First-principles data

BLYP gives the (10-10) surface plane of hexagonal GeIrMg in P-62m (22.8 Å film) a calculated band gap of 0.0 eV. HSEsol predicts that MgPtCuIn in F-43m has a calculated band gap of 0.0 eV. HSE06 hybrid DFT gives rhombohedral HgO₂Zn in R-3m a calculated band gap of 2.4 eV. HSE06 hybrid DFT predicts that the (101) surface of K2RuCl4Br2 in I4/mmm (11.4 Å film) has a calculated band gap of 1.6 eV. r2SCAN meta-GGA gives the (0 0 1) surface plane of tetragonal LiN₂U in I4₁/amd (8.3 Å film) a calculated band gap of 0.3 eV. HSE06 hybrid DFT predicts that trigonal BaSi₂ in P-3m1 has a calculated band gap of 0.0 eV. In the lab, BaSi2 (orthorhombic BaSi2 type, Pnma) shows a band gap of 1.3 eV (300 K, indirect). r2SCAN+D4 predicts that the (10-10) surface plane of rhombohedral GaInO₂ in R-3m (5.2 Å film) has a calculated band gap of 0.0 eV. HISS gives the (0 1 0) surface plane of monoclinic C₄Mo₂TiZr in C2/m (7.7 Å film) a calculated band gap of 0.0 eV. DFT (PBEsol) gives the (010) surface of RuNi5 in Pmmn (11.2 Å film) a calculated band gap of 0.0 eV. HSE06 hybrid DFT gives the (3 1 1) surface plane of L12 NbRh₃ (4.6 Å film) a calculated band gap of 0.0 eV. r2SCAN meta-GGA gives the (1 0 0) surface plane of tetragonal Hf₄N₅Ti in I4/m (3.5 Å film) a calculated band gap of 0.0 eV. DFT (PBEsol) predicts that the (010) surface of Cs2Tl3Cl5 in C2/m (9.1 Å film) has a calculated band gap of 3.6 eV. sX-LDA gives a nanosheet of rhombohedral O₃Sn₂ in R-3 (2 layers) a calculated band gap of 3.2 eV. HSE06 hybrid DFT gives orthorhombic AsCoTi in Pnma a calculated band gap of 0.0 eV. HSE03 gives the (11-20) surface plane of trigonal C₃Si₅ in P3m1 (7.9 Å film) a calculated band gap of 0.0 eV. HISS gives the (0 1 0) surface plane of orthorhombic CuV₅ in Cmmm (18.0 Å film) a calculated band gap of 0.0 eV.